DFT results

## Al5As3S3 [Cm]
G0W0 from r²SCAN, before the exciton results
calculated G0W0 band gap without excitonic effects: 2.94 eV

## CuCdAlTe3 [C222_1]
r²SCAN results
shear modulus: 21 GPa
modulus of elasticity: 55 GPa

## copper aluminium ditelluride [I-42d]
PBEsol, with the gap widened to HSE06's results
electronic dielectric constant with a scissor shift to the HSE06 band gap: 8.0
static dielectric constant with the band gap corrected to the HSE06 value: 9.5

## Ga2Ge2S5 [Pna2_1], temperature: 300
Boltzmann equation in PBEsol results
mean κL at 300 K (BTE, PBEsol): 1.87 W/m·K
lattice thermal conductivity along the least conductive direction at 300 K (BTE, PBEsol): 1.40 W/m·K
max/min anisotropy ratio of κ_lat at 300 K from Boltzmann transport calculations using the PBEsol functional: 1.60
mean frequency-normalised phonon broadening at 300 K from Boltzmann transport with the PBEsol functional: 1.54 %
coherence fraction κC/κL at 300 K (PBEsol, BTE): 9.43 %